unsupported (111) nanosheet comprising 5 cationic layers of orthorhombic Pca21-Hf$_{0.5}$Zr$_{0.5}$O$_{2}$, polar axis c, Hf and Zr in alternate planes, with 1 × (F⁻ added on the positive face and O replaced by F on the negative face) per 45 Å² cell
functional: r2SCAN+rVV10
remark: not checked against measurements
σ$_{surf}$ along the 7.14 Å cell vector (tension-positive convention): 4.58 N/m
diagonal component of the surface stress tensor perpendicular to the 7.14 Å lattice vector (tension taken as positive): 3.17 N/m
magnitude of the shear component of the surface stress along the 7.14 Å axis: 0.17 N/m